As5Nb2P3Ta2 [P1] by r2SCAN -> highest Gamma-point phonon wavenumber of the calculated cell 359.9 cm⁻¹, energy relative to the composition-weighted average of TaNbAs4 and TaNbP4 in their Cm forms 20.38 meV/atom
MnCd3Se4 [P-42m], on the lattice of MnHg3Se4 by MACE-MPA-0 (machine-learned potential) -> highest Gamma-point phonon wavenumber of the calculated cell 209.9 cm⁻¹
Cs3Hg2Rb3Te3Zn [Imm2] by PET-OMat-S (machine-learned potential) -> highest Gamma-point phonon wavenumber of the calculated cell 73.08 cm⁻¹, energy relative to the composition-weighted average of CsRbHgTe and CsRbZnTe in their F-43m forms -0.212 meV/atom
KRbF4 [Cmmm] by r2SCAN -> highest Gamma-point phonon wavenumber of the calculated cell 423.9 cm⁻¹